Computed values

1. CuAu-ordered GaAlN<sub>2</sub>, Si<sub>Al</sub>, 1 out of 8: DFT-PBEsol a-axis lattice constant 3.134 Å, unit cell dimension c 4.432 Å, average bond length at the dopant site (4 nearest neighbors) 1.783 Å, volume change per atom -0.336 %
2. zinc silicon nitride (P3m1): DFT-PBEsol (remark: without LO-TO splitting) top zone-centre optical mode 1005 cm-1
3. hexagonal-diamond germanium (P6<sub>3</sub>/mmc), (10-10) surface plane, H-capped slab of thickness 13.9 Å: DFT-PBE theoretical band gap 0.48 eV
4. indium gallium aluminum arsenide (InGaAlAs<sub>3</sub>) (P3m1), neutral As<sub>In</sub>, 24-atom host supercell, chemical potentials taken from the elemental phases: PET-OMat-S (machine-learned potential) ΔE<sub>f</sub> 1.31 eV
5. W<sub>2</sub>TiCN<sub>2</sub> (P-6m2), neutral C<sub>N</sub>, 24-atom host supercell, chemical potentials taken from the elemental phases: DFT-PBE (remark: doubtful: it includes the strain energy of another functional's geometry) ΔE<sub>f</sub> 1.44 eV
6. GaS, Bi substituting for S in a sheet, 1 in 18: DFT-PBEsol (remark: doubtful) M<sub>tot</sub> per cell 1 μ_B
7. Ga<sub>2</sub>SeS, neutral V<sub>Ga</sub> (next to 1 Ga and 3 Se) in a sheet, 36-atom host supercell, chemical potentials taken from the elemental phases: SevenNet-l3i5 (machine-learned potential) ΔE<sub>f</sub> 2.04 eV
8. sodium chromium selenide (NaCrSe<sub>2</sub>) (R-3m), (11-20) surface plane, 7.4 Å thick layer: DFT-PBEsol average nearest-neighbor distance 2.547 Å, film thickness t from the outermost nuclear positions 5.790 Å, minimum nearest-neighbour distance 2.393 Å
9. tetradymite Bi<sub>2</sub>Te<sub>2</sub>S, sheet, layer count 1: r2SCAN+D3(BJ) E<sub>vac</sub> − E<sub>CBM</sub> 4.42 eV
10. HfTi<sub>2</sub>CN<sub>2</sub> (I4/mmm), (110) surface plane, 8.9 Å thick layer: DFT-PBE E<sub>vac</sub> − E<sub>F</sub> 3.03 eV
11. BAlAsSb (R3m), (11-20) surface plane, 3.9 Å thick layer: PBE+rVV10L (remark: doubtful: it includes the strain energy of another functional's geometry) surface energy σ 0.72 J/m2
12. intermetallic FePtNi<sub>2</sub> (Pmmm): EAM (force field) bulk elastic modulus 188 GPa
13. ZnGa2Se4 (I-4), Al substituting for Zn, under +3% of biaxial strain in the (001) plane, 1 in 5: DFT-PBE a-axis lattice constant 5.799 Å, unit cell dimension c 10.82 Å, average bond length at the dopant site (4 nearest neighbors) 2.456 Å, volume change per atom 0.641 %
14. gallium aluminum arsenide (Ga<sub>2</sub>AlAs<sub>3</sub>) (P3m1), (11-20) surface plane, 10.0 Å thick layer: optB86b-vdW (remark: doubtful: it includes the strain energy of another functional's geometry) surface energy σ 0.83 J/m2
15. BiSbSe<sub>2</sub>Te (P2/m), sheet, layer count 1: PBEsol+D3(BJ) E<sub>vac</sub> − E<sub>CBM</sub> 4.73 eV
16. boron nitride (Fmm2), sheet, number of layers: 4: DFT (LDA) E<sub>vac</sub> − E<sub>CBM</sub> 2.43 eV; vs lab value: BN (cubic, F-43m): electron affinity -0.3 eV